Computed values

[r²SCAN on HSE06 geometries] wurtzite aluminium nitride, C–Ca complex (C(N)–Ca(Al)), charge +1, spin 1/2, about Cs symmetry, nucleus: N with 3 Al at 1.90 to 1.94 Å and 1 Ca at 2.23 Å, with the most spin (remark: this charge is never the stable one; in a test radical the isotropic part was over 25% off the all-electron value): isotropic hyperfine parameter A_iso of ¹⁴N = 40.2 MHz, axial part b of the ¹⁴N hyperfine interaction (A∥ = a_iso + 2b) = 32.6 MHz
[hybrid DFT (HSE06)] BN in F-43m, C on N's site next to Si on B's site, charge +1, spin 1/2, about C3v symmetry, nucleus: N with 3 B at 1.57 Å and 1 Si at 1.69 Å, 2.81 Å from the atom with the most spin, mean of 3 alike (remark: probably depends on the cell's size): isotropic hyperfine parameter A_iso of ¹⁴N = 1.28 MHz, axial part b of the ¹⁴N hyperfine interaction (A∥ = a_iso + 2b) = 1.73 MHz, ¹⁴N quadrupole coupling constant e²qQ/h = -0.74 MHz, EFG asymmetry (Vxx − Vyy)/Vzz = 0.37, Voronoi spin population of the atom = 0.025 electrons, integrated s spin density inside the atomic PAW sphere = 0.001 electrons
[hybrid DFT (HSE06)] wurtzite gallium mononitride, Be–vacancy complex (Be(Ga)–V(Ga)), charge -2, spin 1, about C1 symmetry, nucleus: N with 1 Be at 1.76 Å and 2 Ga at 1.92 to 1.93 Å, with the most spin: isotropic hyperfine parameter A_iso of ¹⁴N = 16.0 MHz, axial part b of the ¹⁴N hyperfine interaction (A∥ = a_iso + 2b) = 19.6 MHz, ¹⁴N quadrupole coupling constant e²qQ/h = 4.44 MHz, EFG asymmetry (Vxx − Vyy)/Vzz = 0.29, Voronoi spin population of the atom = 0.871 electrons, integrated s spin density inside the atomic PAW sphere = 0.022 electrons